Zr₄BN₂ (space group P2₁/m), P at the N position (P_N), substituted fraction x = 1/8 | r2SCAN meta-GGA | mean density of states in a window of roughly ±0.4 eV centred on EF 0.403 states/eV per atom
Sc5Sb3S (space group P63/mcm), In substituting for Sc (8-fold site), 3.33% In | r2SCAN meta-GGA | mean density of states in a window of roughly ±0.4 eV centred on EF 0.665 states/eV per atom
Ti2TaNbC4 (space group Pmm2), N substituting for C (site 4 of 4), 1 in 16 | HSE06 hybrid DFT | mean density of states in a window of roughly ±0.4 eV centred on EF 0.223 states/eV per atom
FeCo4Sb4 (space group I4/m) | SOGGA | mean density of states in a window of roughly ±0.4 eV centred on EF 0.795 states/eV per atom | DOS spin polarization near EF -23.01 % | largest single-site spin moment (m_max) 2.441 μ_B
Hf9In2Al (space group P4/mmm), neutral H interstitial, 24-atom cell | AM05 | mean density of states in a window of roughly ±0.4 eV centred on EF 0.790 states/eV per atom
LaFe2PN (space group Cmcm) | r2SCAN meta-GGA | mean density of states in a window of roughly ±0.4 eV centred on EF 0.738 states/eV per atom
Pt₂Zn₃Sn₂ (space group P6₃/mmc), As at the Sn position (As_Sn), substituted fraction x = 1/12 | DFT (PBEsol) | mean density of states in a window of roughly ±0.4 eV centred on EF 0.273 states/eV per atom
NbW₂Mo₃Co₇ (space group R3m), neutral Co vacancy (V_Co) (next to 5 Co, 4 Mo and 3 W), supercell size: 52 atoms | DFT (PBEsol) | mean density of states in a window of roughly ±0.4 eV centred on EF 1.193 states/eV per atom | DOS spin polarization near EF -4.23 % | net spin magnetization integrated over the cell 5.975 μ_B | largest single-site spin moment (m_max) 1.086 μ_B
Pd₄Ag₂Hg (space group Immm) | DFT (PBEsol) | mean density of states in a window of roughly ±0.4 eV centred on EF 0.752 states/eV per atom | G_VRH 47.34 GPa | E_Hill 129.2 GPa | Γ-point frequency of the computational cell's topmost phonon branch 201.7 cm⁻¹ | Pd₄Ag₃–Pd₄Hg₃ mixing energy (Immm endmembers as reference) -4.156 meV per atom | Hill-averaged Poisson ratio 0.365
SnGe (space group Cm), neutral Ge vacancy (next to 1 Ge and 3 Sn), 36-atom cell | DFT (PBEsol) | mean density of states in a window of roughly ±0.4 eV centred on EF 0.268 states/eV per atom
VTa3NbC5 (space group R3m) | DFT-LDA | mean density of states in a window of roughly ±0.4 eV centred on EF 0.395 states/eV per atom
Sr₂Ag₃AlSn₄ (space group P4̄m2) | BEEF-vdW | mean density of states in a window of roughly ±0.4 eV centred on EF 0.289 states/eV per atom
V₂Ru₄GaSi (space group P4₂/mmc) | HLE17 | mean density of states in a window of roughly ±0.4 eV centred on EF 0.618 states/eV per atom | DOS spin polarization near EF 65.72 % | largest single-site spin moment (m_max) 1.445 μ_B
Ca₄Mg₃ (space group R3̄) | HSEsol | mean density of states in a window of roughly ±0.4 eV centred on EF 0.715 states/eV per atom
Pt6Zn8Al (space group R-3) | r2SCAN+rVV10 | mean density of states in a window of roughly ±0.4 eV centred on EF 0.356 states/eV per atom
TiRh₄Zn₂Ga (space group P4/mmm), neutral Zn-on-Ga antisite defect (Zn_Ga), supercell size: 32 atoms | HISS | mean density of states in a window of roughly ±0.4 eV centred on EF 0.198 states/eV per atom
PdNb2TeSe5 (space group Cm) | HSE06 hybrid DFT | mean density of states in a window of roughly ±0.4 eV centred on EF 0.125 states/eV per atom
Ca₂Rh₂In₇Sn (space group Pmm2), intermediate pair | optB88-vdW | mean density of states in a window of roughly ±0.4 eV centred on EF 0.300 states/eV per atom
WSTe (space group F-43m) | r2SCAN+SOC | mean density of states in a window of roughly ±0.4 eV centred on EF 0.572 states/eV per atom
Mg₂Sn₅ (space group P4/mbm) | DFT-LDA (remark: doubtful) | mean density of states in a window of roughly ±0.4 eV centred on EF 0.467 states/eV per atom
Pt₆AuIn (space group P4/mmm) | r2SCAN meta-GGA | mean density of states in a window of roughly ±0.4 eV centred on EF 0.814 states/eV per atom
YCoGe (space group P4/nmm), neutral Y vacancy (V_Y), supercell size: 24 atoms | N12 | mean density of states in a window of roughly ±0.4 eV centred on EF 0.877 states/eV per atom
LaY5Sb6 (space group C2/m) | DFT (PBEsol) | mean density of states in a window of roughly ±0.4 eV centred on EF 0.165 states/eV per atom
Co₂AlSi₂ (space group P3̄m1), Zn at the Co position (Zn_Co), substituted fraction x = 1/12 | r2SCAN+rVV10 | mean density of states in a window of roughly ±0.4 eV centred on EF 0.226 states/eV per atom
Au4MgIn7 (space group Amm2), middle pair | r2SCAN meta-GGA | mean density of states in a window of roughly ±0.4 eV centred on EF 0.311 states/eV per atom | energy change ΔE on forming the pair from isolated defects 0.001 eV
MgLa₂Pt₃Zn₄ (space group P4̄m2) | r2SCAN+SOC | mean density of states in a window of roughly ±0.4 eV centred on EF 0.495 states/eV per atom
Pt₉Zn₂Sn (space group P4/mmm), Ni at the Pt position (Ni_Pt) (site 1 of 4), substituted fraction x = 1/18 | HSE06 hybrid DFT | mean density of states in a window of roughly ±0.4 eV centred on EF 0.557 states/eV per atom
Sc₆ZnSe₅ (space group C2/m) | r2SCAN meta-GGA | mean density of states in a window of roughly ±0.4 eV centred on EF 0.391 states/eV per atom
CuRh5Al9 (space group R3) | SOGGA11 | mean density of states in a window of roughly ±0.4 eV centred on EF 0.434 states/eV per atom | Cu₂Al₃–Rh₂Al₃ mixing energy (P3̄m1 endmembers as reference) -48.18 meV per atom
Sc₆ZrSe₈ (space group I4/mmm), neutral Se vacancy (V_Se) (6-fold site), supercell size: 30 atoms | optPBE-vdW | mean density of states in a window of roughly ±0.4 eV centred on EF 0.627 states/eV per atom
Ti₂Mo (space group I4/mmm), Zr at the Ti position (Zr_Ti), substituted fraction x = 1/18 | HSE06 hybrid DFT | mean density of states in a window of roughly ±0.4 eV centred on EF 0.879 states/eV per atom
CuTiGe (space group P6₃mc) | r2SCAN+SOC | mean density of states in a window of roughly ±0.4 eV centred on EF 0.471 states/eV per atom